Computed values

According to rev-vdW-DF2, the CHCCH(O)CHCCH/Rh(100) adsorption system has a sum of net atomic Bader charges over the adsorbate of -1.09 e, a change in work function due to adsorption of one adsorbate per 1.16 nm² of -0.63 eV and a highest harmonic vibrational frequency of the adsorbate of 3028 1/cm.